Simulation summary

DFT (r2SCAN) gives HfInPd6 in #123 a volume of 15.9 Å³/atom.
DFT-PBEsol predicts that Fr2S2Te in #36 has a bulk modulus of 15 GPa.
DFT (r2SCAN) gives In2Rh (111) in #225 (10.9 Å thick) a work function of 4.13 eV.
DFT-PBEsol predicts that Ag2NbPd5 in #139 (remark: doubtful: it relaxed to a cell whose proportions differ from the given one's by over 8%) has a density of states within about 0.4 eV of the Fermi level of 0.485 states/eV per atom.
DFT (r2SCAN) gives a Sn-on-Sb substitution (site 1 of 5) in Ga4In2PSb5 in #156 (on 1 of 20 sublattice sites) (remark: doubtful: the moment doesn't fit the electron count, so bands are partly filled on this k-mesh) a net spin moment of the cell of 0.767 μB and a largest spin moment on one atom of 0.099 μB.
hybrid DFT (HSE06) gives K3Na3Sb2 in #8 a calculated band gap of 0.97 eV.
r2SCAN+SOC predicts that a neutral Zn vacancy (next to 1 Ca, 4 Ir and 5 Zn) in CaIr4Zn8 in I4/mmm (26-atom cell) has a density of states within about 0.4 eV of the Fermi level of 0.396 states/eV per atom.
SG4 predicts that the (10-10) surface of YSc2Al6 in P6/mmm (13.4 Å film) has a density of states within about 0.2 eV of the Fermi level of 0.551 states/eV per atom.
TM gives a Si-on-Sn substitution (site 1 of 3) in MgMn6Sn6 in #191 (Si doping level: 16.7%) a density of states within about 0.4 eV of the Fermi level of 0.532 states/eV per atom, a spin polarisation near the Fermi level of -36.09 % and a largest spin moment on one atom of 2.273 μB.
DFT (r2SCAN) predicts that AgSn (110) in #87 (15.0 Å thick) has a surface energy of 0.44 J/m2.
PET-OMAD-S (machine-learned potential) gives CsP2RbZn2 in #164 an energy of formation of -0.42 eV/atom.
HSE03 predicts that the (100) surface of Cs2CaCl2I2 in I4/mmm (10.8 Å film) has an electron affinity of 1.42 eV.
optB88-vdW predicts that HfSi4Ti3 (110) in #26 (8.3 Å thick) has a density of states within about 0.2 eV of the Fermi level of 0.756 states/eV per atom.
DFT (r2SCAN) gives a neutral Ga vacancy in Sc3GaO in P63/mmc (30-atom cell) a mean outward shift of the defect site's first shell of neighbours of 0.047 Å and a largest shift of a host atom of 0.068 Å.
hybrid DFT (HSE06) gives the neutral Fe vacancy in Fe2Nb2Y in #139 (25-site supercell) a density of states within about 0.4 eV of the Fermi level of 0.661 states/eV per atom, a spin polarisation near the Fermi level of -11.18 %, a net spin moment of the cell of 9.397 μB and a largest spin moment on one atom of 3.339 μB.
PET-OMat-S (machine-learned potential) gives NiS8Zr4 in #12 a shear modulus (Hill average) of 25.83 GPa, a Young's modulus (Hill average) of 66.72 GPa, a Poisson's ratio (Hill average) of 0.292, a longitudinal speed of sound in a polycrystal of 4.533 km/s, a transverse speed of sound in a polycrystal of 2.458 km/s and an elastic Debye temperature of 299.2 K.
TM predicts that Cu2Pd (001) in #139 (13.4 Å thick) has a density of states within about 0.2 eV of the Fermi level of 0.325 states/eV per atom.
DFT-PBEsol predicts that O6Sn2SrTi in #99 has a volume of 12.9 Å³/atom.
DFT-PBEsol gives the (10-10) surface of Sc3CoAl3Sn2 in P-62m (6.0 Å film) a surface energy of 1.20 J/m2.
HSE12 predicts that the (110) surface of Zn2PAt in I-42d (4.2 Å film) has an electron affinity of 2.98 eV.
hybrid DFT (HSE06) predicts that GeSi5 (001) in #13 (film thickness: 12.3 Å, termination: H) has a calculated band gap of 1.76 eV.
DFT (r2SCAN) gives IrLa2Mg4Rh in #38 a lattice constant a of 8.301 Å, a lattice constant b of 4.305 Å and a lattice constant c of 10.28 Å.
HSE06+D3 predicts that AsSb3Se6 in #11 has a mean spacing of the layers of 11.36 Å.
DFT-PBEsol gives As3P3Sr2 in #8 a calculated band gap of 0.00 eV.